First-principles data

Task: estimate the DFT (PBE) result for Nb4SiB4 [Immm].
Answer: formation enthalpy -0.62 eV per atom

In the lab, B3O3H3 (boroxin) shows a formation enthalpy of -1262 kJ/mol (298 K).
Q: What does r2SCAN meta-GGA give for HBO [I4_1md]?
A: The formation enthalpy is -1.33 eV per atom.

Task: estimate the DFT (PBE) result for MnFeAs [P-62m].
Answer: formation enthalpy -0.18 eV per atom

Q: What does HSE06 hybrid DFT give for BiB2O3F3 [P1]?
A: The formation enthalpy is -2.42 eV per atom.

Task: estimate the r2SCAN meta-GGA result for LiLuGe [P6_3/mmc].
Answer: formation enthalpy -0.73 eV per atom

Task: estimate the r2SCAN+rVV10 result for NbNI [Pmmn].
Answer: formation enthalpy -0.95 eV per atom

Q: What does r2SCAN meta-GGA give for tetragonal BaCu2S2?
A: The formation enthalpy is -1.11 eV per atom.

Task: estimate the r2SCAN meta-GGA result for CsCl-type PdZn (NM calculation).
Answer: formation enthalpy -0.58 eV per atom

Task: estimate the r2SCAN meta-GGA result for LiGd2MoO6 [C2/m].
Answer: formation enthalpy -2.95 eV per atom

Q: What does r2SCAN meta-GGA give for C3PO2 [P1]?
A: The formation enthalpy is -0.92 eV per atom.

Task: estimate the r2SCAN meta-GGA result for KMn3O6 [Cm].
Answer: formation enthalpy -2.01 eV per atom

Task: estimate the r2SCANh result for ZnAlAsTe [Cm].
Answer: formation enthalpy -0.60 eV per atom

Q: What does DFT (PBE) give for AgMnF4 [R-3]?
A: The formation enthalpy is -1.93 eV per atom.

Task: estimate the r2SCAN+U+rVV10 result for WI2Cl2 [C2/m].
Answer: formation enthalpy -0.55 eV per atom

Q: What does DFT (PBE) give for ScRhPd6 [Fm-3m]?
A: The formation enthalpy is -0.41 eV per atom.

Q: What does r2SCAN+rVV10 give for LuFeO3 [Pnma]?
A: The formation enthalpy is -2.83 eV per atom.

Task: estimate the HSE06 hybrid DFT result for Mg2SbN3 [Cc].
Answer: formation enthalpy -0.39 eV per atom

Q: What does r2SCAN meta-GGA give for Ba2MnWO6 [R-3m]?
A: The formation enthalpy is -2.71 eV per atom.

Q: What does r2SCAN+D4 give for AgHgSI [Pmma]?
A: The formation enthalpy is -0.28 eV per atom.

Task: estimate the r2SCAN+rVV10 result for BaAg2SiS4 [I-42m].
Answer: formation enthalpy -1.07 eV per atom

Q: What does r2SCAN+rVV10 give for Pd2S3Cl [C2/m]?
A: The formation enthalpy is -0.42 eV per atom.

Q: What does r2SCANh give for defect chalcopyrite CdGa2S4?
A: The formation enthalpy is -0.88 eV per atom.

Task: estimate the DFT (PBE) result for TlPd2S3 [P-3m1].
Answer: formation enthalpy -0.38 eV per atom

Task: estimate the r2SCAN+rVV10 result for Ta2ReSeS5 [Cm].
Answer: formation enthalpy -1.04 eV per atom